First-principles data

formula; case; theory; remark; mean ICOHP per H–O bond, added H with 1 O neighbours [eV]; ICOBI bond index of the H–O bonds, averaged over added H with O coordination number 1
hydroxylated monoclinic HfO2(001), with 7.6 bridging OH per nm², after adsorbing 5.7 HF per nm²; 1.05 nm² cell; r2SCAN+rVV10; "a rebuilt layer, which a real surface needn't reach; from a provisional projection"; -9.21; 0.74